Calculated properties

Calculations on tetragonal Ba3TaTi2O9 (P4/mmm, no. 123) with MACE-MPA-0 (machine-learned potential) (remark: without LO-TO splitting) yield a highest Γ-point phonon frequency of 555 1/cm.
Calculations on Pt4SiSn3 (Pm) with PET-MAD-S 1.6 (machine-learned potential) (remark: without LO-TO splitting) yield a highest Γ-point phonon frequency of 321 1/cm.
Calculations on trigonal Sn3SeTe2 (P-3m1, no. 164) (external pressure of 8 GPa) with PBEsol (remark: without LO-TO splitting) yield a highest Γ-point phonon frequency of 167 1/cm.
With PET-OMat-S (machine-learned potential), we obtain for trigonal InBNP (P3m1, no. 156) (remark: without LO-TO splitting) a highest Γ-point phonon frequency of 922 1/cm.